Within PBEsol, VHfTaO₆ [P4₂nm, tetragonal] is found to have a volume of 11.4 Å³ per atom.

BiSbNb₂O₈ [Cm, monoclinic] was studied in PBEsol, where its volume equals 13.8 Å³ per atom.

BSi₂As [I4̄2d, tetragonal] (+1% equibiaxial strain in (100)) was studied in r2SCAN+SOC, where its volume equals 16.5 Å³ per atom.

Within PET-OMat-S+D3(BJ) (machine-learned potential), HfSnS₄ [P3m1, trigonal] (under uniaxial strain of +3% in the [11̄00] direction) is found to have a volume of 22.7 Å³ per atom.